[phonons alone in r2SCAN, at 300 K] cubic ScMgCu₂ [No. 225]: mean free path of electrons at 300 K in r2SCAN = 7.2 nm
[phonons alone in r2SCAN, at 300 K] inverse perovskite Lu₃InN: mean free path of electrons at 300 K in r2SCAN = 9.9 nm
[phonons alone in r2SCAN, at 300 K] trigonal Ti₂Be₂C₃ [No. 164]: mean free path of electrons at 300 K in r2SCAN = 23.8 nm
[phonons alone in r2SCAN, at 300 K] tetragonal ZrCuAl₄ [No. 139]: mean free path of electrons at 300 K in r2SCAN = 11.4 nm
[phonons alone in r2SCAN, at 300 K] cubic HfZn [No. 221]: mean free path of electrons at 300 K in r2SCAN = 16.9 nm
[phonons alone in r2SCAN, at 300 K] hexagonal CrV₃N₄ [No. 187]: mean free path of electrons at 300 K in r2SCAN = 14.3 nm
[phonons alone in r2SCAN, at 300 K] α-tungsten monocarbide: mean free path of electrons at 300 K in r2SCAN = 25.0 nm
[phonons alone in r2SCAN, at 300 K] trigonal Zr₃RuOs₂ [No. 164]: mean free path of electrons at 300 K in r2SCAN = 47.1 nm
[phonons alone in r2SCAN, at 300 K] V3NiB5 [Cmcm]: mean free path of electrons at 300 K in r2SCAN = 5.0 nm
[phonons alone in r2SCAN, at 300 K] Dy2IrAg [Fm-3m]: mean free path of electrons at 300 K in r2SCAN = 8.8 nm
[phonons alone in r2SCAN, at 300 K] In3GeTe4 [R-3m]: mean free path of electrons at 300 K in r2SCAN = 2.4 nm
[phonons alone in r2SCAN, at 300 K] hexagonal TbBeGe [No. 194]: mean free path of electrons at 300 K in r2SCAN = 7.8 nm
[phonons alone in r2SCAN, at 300 K] tetragonal Y₅RhAu₉ [No. 79]: mean free path of electrons at 300 K in r2SCAN = 13.0 nm
[phonons alone in r2SCAN, at 300 K] monoclinic La₂RhIrB₂ [No. 4]: mean free path of electrons at 300 K in r2SCAN = 5.7 nm
[phonons alone in r2SCAN, at 300 K] Ti3CN2 [P-3m1]: mean free path of electrons at 300 K in r2SCAN = 4.9 nm
[phonons alone in r2SCAN, at 300 K] orthorhombic ZrPdPt₂ [No. 63]: mean free path of electrons at 300 K in r2SCAN = 39.0 nm